r²SCAN predicts that Cu substituting for Co at the coincidence interface of Si-terminated CoSi2(111) with bcc Ta(110) (one solute atom per 1.22 nm², matched at 5:8 surface cells, rotated by 24.7°, Ta strained by 0.5% and -1.5%) (remark: not checked against measurements; an idealized interface, with no sites tried inside the Ta; the conductor would break within itself first) has an EFS^seg, bulk CoSi2 substitutional site to CoSi2 fracture surface (negative if bound) of -0.58 eV.